First-principles data

Within DFT-PBEsol, Mn2CrSnS6 (#146) is found to have a cell volume per atom of 17.7 Å³/atom.
Within MACE-MPA-0 (machine-learned potential), Pb5Se5S (C2/m) is found to have a ΔE_f of -0.41 eV/atom.